HSE06 on r²SCAN+rVV10 geometries predicts that a free-standing Hf0.5Zr0.5O2 slab (parent phase: monoclinic P21/c, orientation: (001), cation layers: 6) (cations ordered in alternating Hf and Zr planes, 2 H2O per surface, in-plane cell area 27 Å²) (remark: this method missed its lab check; sensitive to the arrangement of H; the k-mesh can miss a band edge) has an ionization energy from the bulk VBM at the surface with the higher vacuum level of 7.16 eV and an ionisation energy I from bulk Ev at the face with lower E_vac of 6.91 eV.

r²SCAN+rVV10 predicts that a free-standing HfO2 slab (parent phase: tetragonal P42/nmc, orientation: (101), cation layers: 5) (hkl in the 3.6 × 3.6 × 5.2 Å cell setting, 3 NH3/45 Å² adsorbed on each face) (remark: not checked against measurements; it may have no barrier to the lower form; sensitive to the arrangement of H; only metastable; the k-mesh can miss a band edge) has a two-surface average ionization energy (IE) of 4.42 eV, an E_vac − E_CBM averaged over both faces of 0.61 eV and a computed bandgap (counting any surface states) of 3.80 eV.

one-shot HSE06 on r²SCAN+rVV10 orbitals and geometries predicts that a free-standing (100) film of 6 cation layers cut from antipolar orthorhombic (Pbca) ZrO2 (indexed on a 10.1 × 5.3 × 5.1 Å cell, with 4 H2O taken up on each face per 27 Å² cell) (remark: not checked against measurements; some molecules are loosely bound and turn easily; sensitive to the arrangement of H; the k-mesh can miss a band edge) has a two-surface average ionization energy (IE) of 8.71 eV, an E_vac − E_CBM averaged over both faces of 3.00 eV and a computed bandgap (counting any surface states) of 5.70 eV.